Simulation summary

| Crystal | Case | Method | Remark | DOS at the Fermi level in cation layer 7 [per eV per cation] | DOS at the Fermi level in cation layer 8 [per eV per cation] |
|---|---|---|---|---|---|
| (001)-oriented polar orthorhombic Hf0.5Zr0.5O2 (space group Pca2_1) between short-circuited (110)-oriented molybdenum electrodes | 8 cation planes thick, ordered alloy, bcc Mo strained to fit the film, abrupt single-domain model, polarization counted from cubic fluorite, with 1/6 O removed for each outermost cation at its top interface, polarized toward the top interface, planes counted from the interface that the polarization points away from | r²SCAN+rVV10 | not checked against measurements | 0.0095 | 0.19 |